DFT results

Compound & System & Method & Result \\
\hline
4H-silicon carbide & Cd$_{Si}$ defect, on the 2b site with 4 C neighbours at a mean 1.89 Å & r2SCAN & nearest-neighbor Cd-C distance (charge state 0) 2.12 Å; Cd off-site displacement, q = 0 0.04 Å; nearest-neighbor Cd-C distance (charge state -1) 2.14 Å; Cd off-site displacement, q = -1 0.03 Å; nearest-neighbor Cd-C distance (charge state -2) 2.16 Å; Cd off-site displacement, q = -2 0.01 Å \\
cubic diamond (carbon) & Cd$_{C}$ defect & DD-RSH-CAM & nearest-neighbor Cd-C distance (charge state -1) 1.89 Å; Cd off-site displacement, q = -1 0.03 Å; nearest-neighbor Cd-C distance (charge state -2) 1.90 Å; Cd off-site displacement, q = -2 0.01 Å \\